Computed values

When the (100) PdSeS surface (Pca2₁) (11.4 Å film) is calculated with DFT (r2SCAN) (remark: doubtful: it includes the strain energy of another functional's geometry), the surface energy is 0.8 J/m².

We ran DFT (PBE) on a neutral single vacancy (site 2 of 2) in dhcp aluminium (P6₃/mmc) (48-atom cell) and found that its mean outward shift of the defect site's first shell of neighbours is -0.050 Å and its largest shift of a host atom is 0.061 Å.

When a free-standing 2D crystal of epsilon-gallium monoselenide (2 layers) is calculated with PBE+D3(BJ), the electron affinity is 4.0 eV. In experiments on GaSe (phase not stated), the electron affinity is 3.35 eV.

When a neutral Ru-on-Ni antisite in RuNi₂AgAl₄ (R3̄m) (32-atom cell, from the pure elements) is calculated with DFT (PBE), the formation energy is -0.2 eV.

When HfTi2N3 (P-3m1) is calculated with DFT-LDA, the density of states within about 0.4 eV of the Fermi level is 0.375 states/eV per atom.

When the (100) ZrGa₃ surface (I4/mmm) (3.9 Å film) is calculated with DFT (r2SCAN), the density of states within about 0.2 eV of the Fermi level is 0.631 states/eV per atom.

We ran PBE+D3(BJ) on a sheet of monoclinic GaTe (C2/m) (2 layers) and found that its mean distance to the nearest neighbour is 2.560 Å, its height between the outermost atoms is 12.84 Å and its mean spacing of the layers is 7.356 Å.

We ran DFT (PBE) on a Ta atom occupying a Mo lattice site in a sheet of molybdenum(IV) selenide (under +0.5% of biaxial strain in its plane, 1 in 12) and found that its work function is 5.3 eV.